Calculated properties

Calculations on a nanosheet of monoclinic TiMo4S8Se2 (space group Cm) (layer count 2) with HSE03 (remark: doubtful) yield a work function φ of 5.85 eV.

With LDA, we obtain for KPtF6 (space group R-3m) a N(E) within ~0.4 eV of E_F of 0.902 states/eV per atom.

Calculations on monoclinic FrRbK2Br4 (space group P2/m) with PBEsol yield a formation energy per atom of -1.83 eV atom⁻¹.

With LDA, we obtain for F-site O in rhombohedral CsIF6 (space group R-3) (site fraction 1/18) a net spin magnetic moment per cell of 1 μ_B and a largest atomic spin magnetic moment of 0.244 μ_B.

With PBEsol, we obtain for a neutral Co monovacancy (8-fold site) in hexagonal Co5Si3 (space group P63/mcm) (32-atom simulation cell) a N(E) within ~0.4 eV of E_F of 0.931 states/eV per atom, a DOS spin polarization near E_F of -39.76 %, a net spin magnetic moment per cell of 10.29 μ_B and a largest atomic spin magnetic moment of 0.868 μ_B.

With PBEsol, we obtain for P substituting for O (next to 2 Ni) in La2NiO4 (space group Cmce) (12.5% P) a cell parameter a of 6.169 Å, a cell length b of 13.27 Å, a lattice parameter c of 5.076 Å, an average distance from the impurity site to the 2 nearest atoms of 2.066 Å and a ΔV/V (per-atom volumes) of 14.58 %.

Calculations on a neutral Cs-on-K antisite in CsKCd2P2 (space group P-3m1) (24-atom cell, from the pure elements) with r2SCAN yield a ΔE_f of 0.34 eV.

With r2SCAN, we obtain for the (100) tetragonal Ti2IrSi2 surface (space group P4/mbm) (6.1 Å thin film) a N(E) within ~0.2 eV of E_F of 0.681 states/eV per atom.

With PBEsol, we obtain for Li-site Mg in orthorhombic LiH2AsOF6 (space group Imma) (site fraction 1/4) (remark: doubtful: two programs disagree under PBEsol) a ΔE_sub of -0.41 eV.

With PBEsol, we obtain for the (100) tetragonal Hf3Si2 surface (space group P4/mbm) (14.0 Å thin film) a specific surface energy of 2.59 J/m².

With LDA, we obtain for a neutral Xe interstitial in trigonal Sr2YS3 (space group P-3m1) (24-atom simulation cell) a N(E) within ~0.4 eV of E_F of 0.255 states/eV per atom.

With PBEsol, we obtain for LaRhCuZn (space group R3m) an incompressibility of 85 GPa.

Calculations on orthorhombic WRuCu2Al6 (space group Amm2) with HSE06 yield a N(E) within ~0.2 eV of E_F of 0.319 states/eV per atom.

With r2SCAN+D3(BJ), we obtain for a neutral Sn monovacancy in hexagonal Zr4SnPN2 (space group P-6m2) (32-atom simulation cell) a N(E) within ~0.4 eV of E_F of 0.377 states/eV per atom.

With LDA, we obtain for the (100) surface of La2TaN3O (space group Immm) (4.0 Å film) a calculated E_gap of 1.21 eV.

Calculations on Ni-site Zn (site 1 of 2) in tetragonal Pt5Ni3 (space group P4/mmm) (16.7% Zn substitution) with MN15-L yield a N(E) within ~0.4 eV of E_F of 0.944 states/eV per atom, a DOS spin polarization near E_F of -60.56 % and a largest atomic spin magnetic moment of 1.097 μ_B.

Calculations on orthorhombic ScZr4In (space group Cmmm) with WC yield a N(E) within ~0.2 eV of E_F of 1.171 states/eV per atom.

Calculations on the (010) orthorhombic Ru3NiAl6 surface (space group Amm2) (6.5 Å thin film) with HSE06 yield a work function φ of 4.67 eV.

With MEAM (force field), we obtain for rhombohedral Fe6MnCo2 (space group R-3) a volume of 11.6 Å^3/atom.

With PBEsol, we obtain for the (001) monoclinic TiNb10 surface (space group C2/m) (18.5 Å thin film) a specific surface energy of 2.65 J/m².

Calculations on a neutral Au monovacancy (site 2 of 2) in orthorhombic ScAuO3 (space group Cmmm) (30-atom simulation cell) with vdW-DF2 (remark: doubtful: the run may have ended in a false, metastable or unconverged electronic or spin state) yield a net spin magnetic moment per cell of 0.000 μ_B and a largest atomic spin magnetic moment of 0.000 μ_B.

With LDA, we obtain for C-site Ge in rhombohedral RbCrC2O6 (space group R-3) (site fraction 1/8) (remark: doubtful: it includes the strain energy of another functional's geometry) a ΔE_sub of 0.77 eV.

With r2SCAN, we obtain for the (100) monoclinic Pd3Ni7 surface (space group C2/m) (12.7 Å thin film) a total magnetic moment per atom of 0.69 Bohr magnetons per atom.

Calculations on the (100) orthorhombic Ca2MgSe3 surface (space group Immm) (8.1 Å thin film) with vdW-DF3-opt1 yield an E_vac − E_CBM of 3.42 eV.